{"formula": "Y3Ge6N11", "sg": "P4bm", "case": "+1.5% (001) biaxial strain, out-of-plane dimension fixed", "xc": "PET-OMAD-S+D3(BJ) (machine-learned potential)", "energy relative to the unstrained cell [meV/atom]": 3.183, "mean in-plane stress, positive in tension [GPa]": 2.684}
{"formula": "AgTaO3", "sg": "Pm-3m", "case": "biaxially strained by -1% in the (001) plane", "xc": "LDA", "energy relative to the unstrained cell [meV/atom]": 4.286, "mean in-plane stress, positive in tension [GPa]": -5.823}
{"formula": "AlVRe2", "sg": "F-43m", "case": "[001] axis strained uniaxially by -1.5%", "xc": "CHGNet 0.3.0 (machine-learned potential)", "energy relative to the unstrained cell [meV/atom]": 0.014, "uniaxial stress, positive in tension [GPa]": -0.113}
{"formula": "ordered Al0.75Ga0.25Sb", "sg": "P-43m", "case": "biaxially strained by +2% in the (001) plane", "xc": "PBEsol", "energy relative to the unstrained cell [meV/atom]": 5.783, "mean in-plane stress, positive in tension [GPa]": 1.530}
{"formula": "ordered GeS0.25Se1.75", "sg": "C2", "case": "biaxially strained by +0.5% in the (010) plane", "xc": "PBE", "energy relative to the unstrained cell [meV/atom]": 0.188, "mean in-plane stress, positive in tension [GPa]": 0.206}
{"formula": "Zn2PCl", "sg": "P3m1", "case": "+1.5% (0001) biaxial strain, out-of-plane dimension fixed", "xc": "PBEsol+D3(BJ)", "energy relative to the unstrained cell [meV/atom]": 5.082, "mean in-plane stress, positive in tension [GPa]": 2.510}
{"formula": "cubic ZrC", "case": "[001] axis strained uniaxially by +3%", "xc": "PET-MAD-S 1.6 (machine-learned potential)", "energy relative to the unstrained cell [meV/atom]": 14.41, "uniaxial stress, positive in tension [GPa]": 11.20}
{"formula": "Ta2NbW2C5", "sg": "C2/m", "case": "[001] axis strained uniaxially by +0.75%", "xc": "PET-OMAD-S (machine-learned potential)", "energy relative to the unstrained cell [meV/atom]": 0.414, "uniaxial stress, positive in tension [GPa]": 1.765}
{"formula": "PdTaNbS6", "case": "2D sheet, uniaxial strain ε_xx = +1.5%, x ∥ shortest lattice vector", "xc": "PET-MAD-S 1.6 (machine-learned potential)", "energy relative to the unstrained cell [meV/atom]": 2.161, "uniaxial stress, positive in tension [N/m]": 1.371}
{"formula": "Si3C", "sg": "P3m1", "case": "biaxially strained by +0.8% in the (0001) plane", "xc": "SevenNet-0 (machine-learned potential)", "remark": "doubtful: it relaxed to a cell whose proportions differ from the given one's by over 8%", "energy relative to the unstrained cell [meV/atom]": 0.396, "mean in-plane stress, positive in tension [GPa]": 0.584}
{"formula": "WTe2", "case": "2D sheet, in-plane ε_xx = ε_yy = +1%", "xc": "PBE", "energy relative to the unstrained cell [meV/atom]": 2.889, "mean in-plane stress, positive in tension [N/m]": 1.191}
{"formula": "MgCdSTe", "sg": "P3m1", "case": "+3% biaxial strain in the (0001) plane, other dimensions held", "xc": "PET-OMAD-S (machine-learned potential)", "energy relative to the unstrained cell [meV/atom]": 14.77, "mean in-plane stress, positive in tension [GPa]": 2.596}
{"formula": "FeCoNi", "sg": "P3m1", "case": "[0001] axis strained uniaxially by -2%", "xc": "MACE-MPA-0 (machine-learned potential)", "energy relative to the unstrained cell [meV/atom]": 3.848, "uniaxial stress, positive in tension [GPa]": -5.476}
{"formula": "Ge2SiN4", "sg": "P2_1/m", "case": "biaxially strained by +0.75% in the (001) plane", "xc": "SevenNet-l3i5 (machine-learned potential)", "energy relative to the unstrained cell [meV/atom]": 1.324, "mean in-plane stress, positive in tension [GPa]": 2.393}
{"formula": "AuAg3", "sg": "Pmmn", "case": "under uniaxial strain of +2.4% in the [010] direction, other dimensions fixed", "xc": "EAM (force field)", "energy relative to the unstrained cell [meV/atom]": 4.899, "uniaxial stress, positive in tension [GPa]": 3.735}
{"formula": "Zr3N2O3", "sg": "Cmc2_1", "case": "+2.25% (001) biaxial strain, out-of-plane dimension fixed", "xc": "MACE-MPA-0 (machine-learned potential)", "energy relative to the unstrained cell [meV/atom]": 17.54, "mean in-plane stress, positive in tension [GPa]": 7.981}
{"formula": "Al3NP2", "sg": "P3m1", "case": "biaxially strained by -3% in the (0001) plane", "xc": "r2SCAN", "energy relative to the unstrained cell [meV/atom]": 22.11, "mean in-plane stress, positive in tension [GPa]": -7.269}
{"formula": "TaMo", "sg": "Cmmm", "case": "+2.25% biaxial strain in the (100) plane", "xc": "PET-OMat-S (machine-learned potential)", "energy relative to the unstrained cell [meV/atom]": 16.86, "mean in-plane stress, positive in tension [GPa]": 7.024}
{"formula": "ordered Hf0.6Zr0.4N", "sg": "R-3m", "case": "biaxially strained by -2% in the (0001) plane", "xc": "PET-MAD-S 1.6 (machine-learned potential)", "energy relative to the unstrained cell [meV/atom]": 10.68, "mean in-plane stress, positive in tension [GPa]": -7.299}
{"formula": "Sc3InN4", "sg": "R-3m", "case": "-3% uniaxial strain along [0001]", "xc": "PET-OMAD-S+D3(BJ) (machine-learned potential)", "energy relative to the unstrained cell [meV/atom]": 10.81, "uniaxial stress, positive in tension [GPa]": -10.11}
{"formula": "β-Y2Si2O7", "sg": "C2/m", "case": "+1% uniaxial strain along [010]", "xc": "PBEsol", "energy relative to the unstrained cell [meV/atom]": 0.390, "uniaxial stress, positive in tension [GPa]": 0.930}
{"formula": "Al2InGaO6", "sg": "R3", "case": "[11-20] axis strained uniaxially by +1.6%", "xc": "PBEsol", "energy relative to the unstrained cell [meV/atom]": 2.238, "uniaxial stress, positive in tension [GPa]": 4.847}
{"formula": "Pb4C3Ge", "sg": "P-4m2", "case": "+3% (001) biaxial strain, out-of-plane dimension fixed", "xc": "PET-OMAD-S (machine-learned potential)", "energy relative to the unstrained cell [meV/atom]": 17.14, "mean in-plane stress, positive in tension [GPa]": 4.062}
{"formula": "InGa2Al3As6", "sg": "Cm", "case": "biaxially strained by -1% in the (001) plane", "xc": "PET-OMat-S+D3(BJ) (machine-learned potential)", "energy relative to the unstrained cell [meV/atom]": 2.121, "mean in-plane stress, positive in tension [GPa]": -1.481}